In(EtCp) adsorbed on hydroxylated α-Al2O3(0001), with 15.3 bridging OH per nm², molecular adsorption, coverage 0.73 nm⁻² by r²SCAN+rVV10 -> net charge of the adsorbed species by Bader partitioning 0.03 e, vacuum level shift ΔE_vac due to adsorption 0.37 eV